First-principles data

Crystal & Case & Functional & Remark & Interlayer spacing between the last cation layer of the film and the first electrode layer [Å] & Δz$_{buckling}$ (first electrode layer) [Å] & Bader charge summed over the near half of the electrode, per interface area [e/nm²] & ⟨q$_{Bader}$⟩ of the film's outermost O atoms [e] & Maximum vertical offset Δz of the film's O from its outermost cations (positive toward the electrode) [Å] \\
\hline
zero-bias MIM junction of FE Hf$_{0.5}$Zr$_{0.5}$O$_2$(001) (Pca2_1) with W(110) on both sides & 8 cation planes thick, ordered alloy, bcc W strained to fit the film, abrupt single-domain model, polarization counted from cubic fluorite, with Hf in place of all the outermost cations at its top interface, polarized away from the top interface, at the interface that the polarization points toward & r2SCAN+rVV10 & not checked against measurements & 2.55 & 0.34 & -0.09 & -1.26 & 0.90 \\